trigonal F6Hg3O2Si in P-3m1 by r²SCAN+rVV10 -> zz component of the Hg electric-field-gradient tensor in its principal axis system -51.5 ×10²¹ V/m², Hg quadrupolar asymmetry parameter ηQ 0.25, magnitude of CQ(Hg) 482 MHz, highest NQR transition frequency for Hg 243 MHz
Li2CdGeS4 in Pmn21 by r²SCAN -> ideal polarisation reversal field (upper limit) 39.9 MV/cm